Simulation summary

Calculations on ordered Sc0.25In0.5Al0.25N [#8] with PBEsol yield an electron effective mass of 0.21 m₀. With r2SCAN, we obtain for O substituting for N in HfZrN [Pmn21] (1 in 8) a lattice constant a of 3.257 Å, a lattice constant b of 5.521 Å, a unit cell dimension c of 5.237 Å, an average of the 6 shortest interatomic distances from the doping site of 2.277 Å and a relative change in mean atomic volume of -0.242 %. Calculations on the (110) surface of Fe2NiSi [F-43m] (7.9 Å film) with PBEsol yield a WF of 4.9 eV. Calculations on a (110)-oriented ordered Sc0.5In0.5N surface [#123] (4.6 Å thick film) with PBEsol yield an E_surf of 1.0 J/m². With PET-MAD-S 1.6 (machine-learned potential), we obtain for Al6P2As3Sb [#8] a V/N of 23 Å³ per atom. With optB88-vdW, we obtain for a (100)-oriented orthorhombic RhGe surface (8.5 Å thick film) a WF of 4.8 eV. With PBEsol, we obtain for a (001)-oriented Al2Ge2O7 surface [#15] (13.7 Å thick film) an E_surf of 1.2 J/m². Calculations on a (110)-oriented half-Heusler MnNiAs surface (8.0 Å thick film) with r2SCAN yield a WF of 4.4 eV. With PBE, we obtain for a (11-20)-oriented GaAlNAs surface [#156] (3.6 Å thick film) a VBM depth below vacuum of 5.5 eV. With MACE-MPA-0 (machine-learned potential), we obtain for a neutral magnesium interstitial in CaMgTe2 [#156] (referenced to the elemental phases, 36 atoms per supercell, biaxial ε_∥ = +1.2% in (0001)) a ΔE_f of 1.5 eV. With HSE06, we obtain for the (010) surface of RuAs4 [P21/c] (10.2 Å film) (remark: doubtful: the step to a band edge, which was taken from another method's bands, may not hold here) a theoretical lowest direct band-gap energy E_dir of 0.833 eV. With PBE, we obtain for a (100)-oriented ordered MgSn0.5Si0.5N2 surface [#82] (4.7 Å thick film) a CBM depth below vacuum of 3.7 eV.